DFT results

r²SCAN gives the (0001) As2 O6 Pb1 surface [P-31m] a surface energy of 0.5 J/m².

r²SCAN gives a neutral oxygen vacancy defect (VO) in Ag5 Ga6 O12 [P21/m] a change of the net moment by a vacancy of 0.00 μB.